First-principles data

crystal  system  theory  remark  result
titanium at the coherent Rh(111)//Ru(0001) interphase boundary  one impurity atom per 0.75 nm², near-coincidence match of 1:1 surface cells, in-plane rotation 0°, misfit accommodated by straining the ruthenium -0.6% and -0.6%  r2SCAN  not checked against measurements; an idealized interface, with no sites tried inside the Ru  segregation energy at the most stable site, relative to a substitutional site in bulk Rh (negative = favorable segregation) 0.15 eV
Zr at the Rh(111)/TiN(111) coincidence interface with Ti-terminated TiN  on the most open Rh position, 1 solute per 1.00 nm², 16:13 surface-cell ratio, 13.9° in-plane rotation, TiN under -0.4% and -0.4% strain  r2SCAN  not checked against measurements; an idealized interface, with no sites tried inside the TiN  ΔE_seg (bulk Rh substitutional reference, negative = exothermic segregation) 1.73 eV